Calculated properties

According to r2SCAN+D3(BJ), Zr on the In site (Zr$_{\mathrm{In}}$) in Bi2Te3-type In$_{2}$Te$_{3}$ (R$\bar{3}$m) (1 of 14 replaced) has a density of states within about 0.4 eV of the Fermi energy of 0.241 states/eV per atom.
At the OFR2 level, Cd substituting for Au (next to 5 Au and 6 Cu) in Au6Cu5 (Immm) (1 in 18) shows a density of states within about 0.4 eV of the Fermi energy of 0.298 states/eV per atom.